Computed values

Q: What does r²SCAN give for the asymmetric 27.8° grain boundary (2 -8 7)/(-10 4 1) (Σ13) in fcc Rh?
A: The site-to-nucleus distance of the largest interstitial site is 2.17 Å.

Task: estimate the r²SCAN result for the asymmetric 74° grain boundary (-2 -8 5)/(6 -2 9) in L10 TiAl (remark: a lower structure may exist; without spin, though a magnetic state lies lower).
Answer: site-to-nucleus distance of the largest interstitial site 2.26 Å

Q: What does r²SCAN give for the Σ13 (31-40) twin boundary in WC-type MoP?
A: The site-to-nucleus distance of the largest interstitial site is 2.16 Å.

Q: What does r²SCAN give for the (116)[1$\bar{1}$0] symmetrical tilt grain boundary in C11b WSi$_2$?
A: The site-to-nucleus distance of the largest interstitial site is 1.92 Å.

Task: estimate the r²SCAN result for the Σ9 (7 7 10)/(-1 -1 14)[1-10] asymmetric tilt grain boundary in bcc W.
Answer: site-to-nucleus distance of the largest interstitial site 2.26 Å

Q: What does r²SCAN give for the Σ3 (112)[1-10] symmetric tilt grain boundary in rock-salt ZrN?
A: The site-to-nucleus distance of the largest interstitial site is 2.07 Å.

Q: What does r²SCAN give for the asymmetric 21.8° grain boundary (1 -5 3)/(1 -17 5) (Σ21) in fluorite NiSi2?
A: The site-to-nucleus distance of the largest interstitial site is 2.47 Å.

Task: estimate the r²SCAN result for the Σ89 (850)[001] symmetric tilt grain boundary in fcc Cu.
Answer: site-to-nucleus distance of the largest interstitial site 1.99 Å

Task: estimate the r²SCAN result for the 43° ($\bar{6}$ 4 2 11)/(3 $\bar{2}$ $\bar{1}$ $\bar{1}$) asymmetric GB in hcp Ru.
Answer: site-to-nucleus distance of the largest interstitial site 2.16 Å

Q: What does r²SCAN give for the Σ25 [001] symmetrical tilt boundary on the (430) plane in face-centred cubic aluminum?
A: The site-to-nucleus distance of the largest interstitial site is 2.27 Å.

Task: estimate the r²SCAN result for the fcc Ag grain boundary (Σ13, symmetric tilt, rotation axis [001], GB plane (510)).
Answer: site-to-nucleus distance of the largest interstitial site 2.30 Å

Task: estimate the r²SCAN result for the Al-rich anti-phase boundary on the (1 0 0) plane with translation vector 1/2[1 $\bar{1}$ 1] in NiAl (CsCl structure).
Answer: site-to-nucleus distance of the largest interstitial site 1.72 Å

Task: estimate the r²SCAN result for the asymmetric 52.2° grain boundary (3 -4 0)/(2 -11 10) (Σ75) in CsCl-type IrAl.
Answer: site-to-nucleus distance of the largest interstitial site 2.19 Å

Q: What does r²SCAN give for the Σ35 (513)[11-2] symmetric tilt grain boundary in fcc Ir?
A: The site-to-nucleus distance of the largest interstitial site is 2.08 Å.

Q: What does r²SCAN give for the ($\bar{6}$ 6 5)/(1 $\bar{1}$ $\bar{3}$) asymmetric [110] tilt boundary with a misorientation of 34.3° in CsCl-structured RuAl?
A: The site-to-nucleus distance of the largest interstitial site is 2.15 Å.

Task: estimate the r²SCAN result for the Σ9 (114)[1$\bar{1}$0] symmetrical tilt grain boundary of face-centred cubic Au (remark: a lower structure may exist; may depend on the cell's size).
Answer: site-to-nucleus distance of the largest interstitial site 2.20 Å